Computed values

| Formula | Case | Functional | Remark | C_Q(¹¹⁵In) [MHz] | η (EFG) |
|---|---|---|---|---|---|
| low-density amorphous InGaZnO4 (5.24 g/cm³) | In atom (with a share of the trapped electrons; neighbours O at 2.06, 2.21, 2.23, 2.31 and 2.33 Å; nearest metal In at 2.74 Å; 2.71 Å from the defect) at interstitial H (charge -1; as a hydroxyl; nearest metals Zn at 2.6 Å, In at 2.7 Å, In at 2.7 Å, Ga at 3.0 Å and Ga at 3.3 Å) | LAK on r²SCAN geometries | such values missed their lab check, which had only other elements; a learned potential made the glass; metals trap two of the electrons, and in HSE06 such forms are almost never as stable as charge +1; includes a lasting rearrangement of the glass | 253 | 0.12 |